DFT results

crystal & space group & case & functional & E$_{surf}$ [J m⁻²] \\
\hline
ThSi2 & I41/amd & (105) surface & r2SCAN & 0.94 \\
Hf$_3$Te$_4$(10$\bar{1}$0) surface & No. 176 & - & r2SCAN+rVV10 & 0.72 \\